Simulation summary

- SiHI2 adsorbed on Si-terminated IrSi(011) (axes b < a < c) precovered with 5.1 F per nm², 1.57 nm² cell: rev-vdW-DF2 (remark: this method missed its lab check on clean surfaces) formation energy referenced to gas-phase HI, SiH$_4$ and H$_2$ -3.38 eV
- monoclinic hafnium oxide, $\mathrm{Sn_{Hf}}$–$\mathrm{Ti_{Hf}}$ complex, charge -1, spin 1/2, about C1 symmetry, nucleus: O with 1 Ti at 2.02 Å and 2 Hf at 2.03 to 2.09 Å, 2.02 Å from the atom with the most spin: HSE06 ¹⁷O A$_{iso}$ 4.66 MHz, anisotropic part b of the ¹⁷O hyperfine interaction (A∥ = a$_{iso}$ + 2b) -1.83 MHz, quadrupolar coupling constant χ of oxygen-17 -1.10 MHz, asymmetry of the EFG tensor 0.48, net spin within the atom's Voronoi cell 0.010 electrons, l = 0 projected spin population in the atom's PAW sphere -0.001 electrons
- Al-on-Mo substitution at the tetragonal-MoSi$_2$(110)/TiN(001) coincidence interface, one solute atom per 1.06 nm², matched at 6:12 surface cells, rotated by 1.7°, TiN strained by 2.7% and -3.8%: PBEsol (remark: not checked against measurements; an idealized interface, with no sites tried inside the TiN; a lower, rearranged form isn't counted) segregation energy at the most stable site, relative to a substitutional site in bulk MoSi$_2$ (negative = favorable segregation) -2.14 eV
- 5-atom Ag nucleus on a Rh(111) substrate, unreacted with the surface: r²SCAN+rVV10 (remark: this method missed its lab check; the slab's magnetism may be an artefact) ΔE(upright or heaped − flat-lying) 0.79 eV
- SiCl$_3$I* → SiCl$_3$* + I* on the Mo/Si-terminated (110) surface of tetragonal MoSi$_2$: optB88-vdW//rev-vdW-DF2 (remark: the same calculation in rev-vdW-DF2 missed its lab check) intrinsic activation energy of the surface step, from the adsorbed reactant 0.19 eV, E$_{TS}$ − E(gas-phase reactant) -2.13 eV
- amorphous In-Ga mixed oxide with a molar In-to-Ga ratio of 1:5, O atom (bonded to 1 In and 2 Ga; 2.43 Å from the defect) at an O vacancy with two H 3.9 and 4.1 Å away (charge 0; as two H on metals; the missing O was bonded to 3 Ga; the metals nearest to the vacant site are Ga at 2.1 Å, Ga at 2.1 Å, Ga at 2.8 Å, Ga at 2.9 Å and Ga at 2.9 Å): r2SCAN (remark: such values missed their lab check; a learned potential made the glass; includes a lasting rearrangement of the glass) NQCC C_Q for ¹⁷O 6.33 MHz, asymmetry η$_Q$ of the quadrupole coupling tensor 0.59
- interstitial H in amorphous In-Si-Zn-O with an In:Si:Zn atomic ratio of 3:1:2, 145-atom sample no. 4, Fermi level at the conduction band minimum, against ½H2: DD-PBE0 (remark: a learned potential made the glass; the activation energy is too high, to judge by measurements on In-Ga-Zn oxides) sum of the lowest formation energy and the long-range migration barrier, charge +1 0.63 eV
- a-InGaZnO$_4$ with 6.9 surface OH sites per nm², band of the O-H stretch of hydrogen-bonded OH bonded to two Zn (one mode per cell) at the reacting site after the step O-H* + AlMe3 → O-AlMe2* + CH4, 1.2 nm² cell: rev-vdW-DF2 (remark: one small patch, and a learned potential made the glass; the product may have lower forms) mean length of the bonds involved in the stretch 0.990 Å